{"formula": "zircon-type ZrSiO4", "case": "complex formed by P replacing Si and a missing Si atom, charge 0, Cs symmetry, atom: the defect's O, with 1 O and 2 Zr as neighbours", "xc": "r2SCAN", "single-atom spring constant k_max along the stiffest direction with all other atoms clamped [eV/Å²]": 45.5, "on-site IFC (intermediate axis, other atoms fixed) [eV/Å²]": 8.44, "smallest eigenvalue of the on-site force-constant matrix with all other atoms held fixed [eV/Å²]": 2.80}
{"formula": "rutile germanium oxide", "sg": "P4_2/mnm", "case": "complex formed by Sb replacing Ge and Si replacing Ge, charge +1, C2v symmetry, atom: the defect's Si, with 6 O as neighbours", "xc": "r2SCAN", "single-atom spring constant k_max along the stiffest direction with all other atoms clamped [eV/Å²]": 36.3, "on-site IFC (intermediate axis, other atoms fixed) [eV/Å²]": 25.4, "smallest eigenvalue of the on-site force-constant matrix with all other atoms held fixed [eV/Å²]": 15.5}
{"formula": "zinc blende indium(III) phosphide", "case": "complex formed by C replacing P and O replacing P, charge 0, Cs symmetry, atom: the defect's O, with 3 In as neighbours", "xc": "r2SCAN", "remark": "the structure may be metastable in r2SCAN", "single-atom spring constant k_max along the stiffest direction with all other atoms clamped [eV/Å²]": 8.44, "on-site IFC (intermediate axis, other atoms fixed) [eV/Å²]": 8.27, "smallest eigenvalue of the on-site force-constant matrix with all other atoms held fixed [eV/Å²]": 2.75}
{"formula": "baddeleyite-type hafnium dioxide", "case": "complex formed by Nb replacing Hf and Si replacing Hf, charge 0, C1 symmetry, atom: the defect's Si, with 4 O as neighbours", "xc": "r2SCAN", "single-atom spring constant k_max along the stiffest direction with all other atoms clamped [eV/Å²]": 40.1, "on-site IFC (intermediate axis, other atoms fixed) [eV/Å²]": 37.0, "smallest eigenvalue of the on-site force-constant matrix with all other atoms held fixed [eV/Å²]": 26.5}
{"formula": "wurtzite aluminum nitride", "case": "complex formed by B replacing Al and a missing Al atom, charge 0, C1 symmetry, atom: the defect's B, with 4 N as neighbours", "xc": "r2SCAN", "remark": "the ground state's spin is unsure", "single-atom spring constant k_max along the stiffest direction with all other atoms clamped [eV/Å²]": 20.1, "on-site IFC (intermediate axis, other atoms fixed) [eV/Å²]": 16.0, "smallest eigenvalue of the on-site force-constant matrix with all other atoms held fixed [eV/Å²]": 12.9}
{"formula": "4H-SiC", "sg": "P63mc", "case": "F on C's site next to Mg on Si's site, 4H polytype, charge +1, Cs symmetry, atom: the defect's F, with 3 Si and 1 Mg as neighbours", "xc": "r2SCAN", "remark": "may depend on the cell's size and k-points", "single-atom spring constant k_max along the stiffest direction with all other atoms clamped [eV/Å²]": 7.64, "on-site IFC (intermediate axis, other atoms fixed) [eV/Å²]": 4.08, "smallest eigenvalue of the on-site force-constant matrix with all other atoms held fixed [eV/Å²]": 3.05}
{"formula": "ordered Hf0.5Zr0.5O2", "sg": "Pc", "case": "complex formed by C replacing O and Ga replacing Hf, polar orthorhombic phase, Hf and Zr in alternate (001) planes, charge +3, at a 3-fold site of O, C1 symmetry, atom: the defect's C, with 3 O, 1 Ga, 1 Hf and 1 Zr as neighbours", "xc": "r2SCAN", "remark": "the structure may be metastable in r2SCAN", "single-atom spring constant k_max along the stiffest direction with all other atoms clamped [eV/Å²]": 47.5, "on-site IFC (intermediate axis, other atoms fixed) [eV/Å²]": 29.1, "smallest eigenvalue of the on-site force-constant matrix with all other atoms held fixed [eV/Å²]": 25.4}
{"formula": "sapphire (aluminium oxide)", "case": "complex formed by C replacing O and a missing O atom, charge -1, C1 symmetry, atom: the defect's C, with 4 Al as neighbours", "xc": "r2SCAN", "single-atom spring constant k_max along the stiffest direction with all other atoms clamped [eV/Å²]": 42.6, "on-site IFC (intermediate axis, other atoms fixed) [eV/Å²]": 29.2, "smallest eigenvalue of the on-site force-constant matrix with all other atoms held fixed [eV/Å²]": 15.2}
{"formula": "bixbyite scandium(III) oxide", "case": "complex formed by Al replacing Sc and a missing O atom, charge +1, C1 symmetry, atom: the defect's Al, with 5 O as neighbours", "xc": "r2SCAN", "single-atom spring constant k_max along the stiffest direction with all other atoms clamped [eV/Å²]": 18.3, "on-site IFC (intermediate axis, other atoms fixed) [eV/Å²]": 16.1, "smallest eigenvalue of the on-site force-constant matrix with all other atoms held fixed [eV/Å²]": 12.3}
{"formula": "h-BN", "sg": "P63/mmc", "case": "Be on B's site next to C on B's site, at the measured lattice, charge 0, Cs symmetry, atom: the defect's C, with 3 N as neighbours", "xc": "r2SCAN", "single-atom spring constant k_max along the stiffest direction with all other atoms clamped [eV/Å²]": 70.9, "on-site IFC (intermediate axis, other atoms fixed) [eV/Å²]": 58.6, "smallest eigenvalue of the on-site force-constant matrix with all other atoms held fixed [eV/Å²]": 21.3}
{"formula": "baddeleyite (zirconium oxide)", "case": "complex formed by C replacing O and N replacing O, charge +3, at a 3-fold site of O, C1 symmetry, atom: the defect's C, with 1 N and 2 Zr as neighbours", "xc": "r2SCAN", "single-atom spring constant k_max along the stiffest direction with all other atoms clamped [eV/Å²]": 105.9, "on-site IFC (intermediate axis, other atoms fixed) [eV/Å²]": 8.27, "smallest eigenvalue of the on-site force-constant matrix with all other atoms held fixed [eV/Å²]": 4.14}
{"formula": "zinc blende Si0.5Ge0.5", "case": "complex formed by C replacing Si and a missing Si atom, an ordered alloy, charge +1, Cs symmetry, atom: the defect's C, with 4 Ge as neighbours", "xc": "r2SCAN", "remark": "the cell may be too small; may depend on the cell's size and k-points", "single-atom spring constant k_max along the stiffest direction with all other atoms clamped [eV/Å²]": 12.3, "on-site IFC (intermediate axis, other atoms fixed) [eV/Å²]": 11.5, "smallest eigenvalue of the on-site force-constant matrix with all other atoms held fixed [eV/Å²]": 9.71}
{"formula": "zinc blende gallium(III) arsenide", "sg": "F-43m", "case": "complex formed by Be replacing Ga and N replacing As, charge -1, C3v symmetry, atom: the defect's N, with 1 Be and 3 Ga as neighbours", "xc": "r2SCAN", "single-atom spring constant k_max along the stiffest direction with all other atoms clamped [eV/Å²]": 11.1, "on-site IFC (intermediate axis, other atoms fixed) [eV/Å²]": 9.98, "smallest eigenvalue of the on-site force-constant matrix with all other atoms held fixed [eV/Å²]": 9.97}
{"formula": "CuAu-I ordered InGaAs2", "sg": "P-4m2", "case": "Sn on In's site next to interstitial H, In and Ga in alternate (001) planes (the real alloy is mostly random), charge 0, Cs symmetry, atom: the defect's H, with 1 Sn as neighbours", "xc": "r2SCAN", "single-atom spring constant k_max along the stiffest direction with all other atoms clamped [eV/Å²]": 7.60, "on-site IFC (intermediate axis, other atoms fixed) [eV/Å²]": 2.06, "smallest eigenvalue of the on-site force-constant matrix with all other atoms held fixed [eV/Å²]": 1.58, "harmonic ZPE(H) − ZPE(D) [meV]": 51}
{"formula": "C", "sg": "Fd-3m", "case": "S on C's site next to S on C's site, charge +1, C2h symmetry, atom: the other of the defect's two S, with 3 C and 1 S as neighbours", "xc": "r2SCAN", "single-atom spring constant k_max along the stiffest direction with all other atoms clamped [eV/Å²]": 87.8, "on-site IFC (intermediate axis, other atoms fixed) [eV/Å²]": 34.5, "smallest eigenvalue of the on-site force-constant matrix with all other atoms held fixed [eV/Å²]": 32.8}
{"formula": "α-germanium", "case": "complex formed by a substitutional Si impurity and a F interstitial, at the measured lattice, charge +1, C1 symmetry, atom: the defect's Si, with 1 F and 3 Ge as neighbours", "xc": "r2SCAN", "single-atom spring constant k_max along the stiffest direction with all other atoms clamped [eV/Å²]": 20.4, "on-site IFC (intermediate axis, other atoms fixed) [eV/Å²]": 14.6, "smallest eigenvalue of the on-site force-constant matrix with all other atoms held fixed [eV/Å²]": 14.3}
{"formula": "rock salt magnesia", "case": "complex formed by B replacing Mg and B replacing Mg, charge +2, Ci symmetry, atom: the other of the defect's two B, with 3 O and 3 Mg as neighbours", "xc": "r2SCAN", "single-atom spring constant k_max along the stiffest direction with all other atoms clamped [eV/Å²]": 45.2, "on-site IFC (intermediate axis, other atoms fixed) [eV/Å²]": 38.8, "smallest eigenvalue of the on-site force-constant matrix with all other atoms held fixed [eV/Å²]": 17.6}
{"formula": "wurtzite beryllia", "case": "complex formed by B replacing Be and B replacing Be, charge 0, C1 symmetry, atom: the defect's B with the longer distance to its nearest O, with 3 O and 1 B as neighbours", "xc": "r2SCAN", "single-atom spring constant k_max along the stiffest direction with all other atoms clamped [eV/Å²]": 35.0, "on-site IFC (intermediate axis, other atoms fixed) [eV/Å²]": 24.9, "smallest eigenvalue of the on-site force-constant matrix with all other atoms held fixed [eV/Å²]": 16.0}
{"formula": "c-indium sesquioxide", "case": "complex formed by N replacing O and N replacing O, charge +3, C2 symmetry, atom: the other of the defect's two N, with 1 N and 3 In as neighbours", "xc": "r2SCAN", "single-atom spring constant k_max along the stiffest direction with all other atoms clamped [eV/Å²]": 86.6, "on-site IFC (intermediate axis, other atoms fixed) [eV/Å²]": 5.85, "smallest eigenvalue of the on-site force-constant matrix with all other atoms held fixed [eV/Å²]": 3.15}
{"formula": "wurtzite GaN", "sg": "P63mc", "case": "B on Ga's site next to a vacancy of N, charge +1, C3v symmetry, atom: the defect's B, with 3 N as neighbours", "xc": "r2SCAN", "single-atom spring constant k_max along the stiffest direction with all other atoms clamped [eV/Å²]": 26.2, "on-site IFC (intermediate axis, other atoms fixed) [eV/Å²]": 25.3, "smallest eigenvalue of the on-site force-constant matrix with all other atoms held fixed [eV/Å²]": 15.7}
{"formula": "zinc blende gallium antimonide", "sg": "F-43m", "case": "complex formed by Si replacing Sb and a missing Sb atom, charge +2, Cs symmetry, atom: the defect's Si, with 4 Ga as neighbours", "xc": "r2SCAN", "single-atom spring constant k_max along the stiffest direction with all other atoms clamped [eV/Å²]": 12.2, "on-site IFC (intermediate axis, other atoms fixed) [eV/Å²]": 11.4, "smallest eigenvalue of the on-site force-constant matrix with all other atoms held fixed [eV/Å²]": 8.21}
{"formula": "IGZO", "sg": "P2/m", "case": "complex formed by Al replacing Ga and a missing Ga atom, Ga and Zn ordered in rows, charge -3, C1 symmetry, atom: the defect's Al, with 5 O as neighbours", "xc": "r2SCAN", "single-atom spring constant k_max along the stiffest direction with all other atoms clamped [eV/Å²]": 31.8, "on-site IFC (intermediate axis, other atoms fixed) [eV/Å²]": 22.7, "smallest eigenvalue of the on-site force-constant matrix with all other atoms held fixed [eV/Å²]": 11.6}
{"formula": "rhombohedral lanthanum aluminum oxide", "case": "complex formed by N replacing O and N replacing O, charge +2, C1 symmetry, atom: one of the defect's two N, with 1 N, 2 Al and 4 La as neighbours", "xc": "r2SCAN", "single-atom spring constant k_max along the stiffest direction with all other atoms clamped [eV/Å²]": 54.6, "on-site IFC (intermediate axis, other atoms fixed) [eV/Å²]": 10.2, "smallest eigenvalue of the on-site force-constant matrix with all other atoms held fixed [eV/Å²]": 6.21}
{"formula": "quartz (silicon dioxide)", "sg": "P3_221", "case": "complex formed by F replacing O and Sn replacing Si, charge 0, C1 symmetry, atom: the defect's F, with 1 Si as neighbours", "xc": "r2SCAN", "single-atom spring constant k_max along the stiffest direction with all other atoms clamped [eV/Å²]": 36.2, "on-site IFC (intermediate axis, other atoms fixed) [eV/Å²]": 4.32, "smallest eigenvalue of the on-site force-constant matrix with all other atoms held fixed [eV/Å²]": 3.49}